Calculated properties

## Cd2ZnSeTe2(1 0 0) surface [I-4m2], 6.6 Å film
HSE06 hybrid DFT results
ionization energy: 5.74 eV

## Ra2Si [Fm-3m], (111) surface, 9.3 Å film
HSE06 hybrid DFT results
ionization energy: 2.11 eV

## LiLa2SbO6(0 1 0) surface [P21/c], 11.5 Å film
DFT (PBEsol) results
ionization energy: 5.78 eV

## MgMn2O8, Re substituting for Mn in a sheet, 1 in 6
HSE06 hybrid DFT results
remark: doubtful
ionization energy: 9.55 eV

## In3GaPAs3(11-20) surface [P3m1], 8.4 Å film
r2SCAN meta-GGA results
ionization energy: 5.42 eV

## Ga4N2PAs(0 1 0) surface [Cm], 3.5 Å film
DFT (PBEsol) results
ionization energy: 5.40 eV

## ScInSe2(11-20) surface [R-3m], 5.8 Å film
DFT-LDA results
ionization energy: 4.53 eV

## MoSSe [R3m], sheet, 4 layers
HISS results
remark: doubtful
ionization energy: 5.14 eV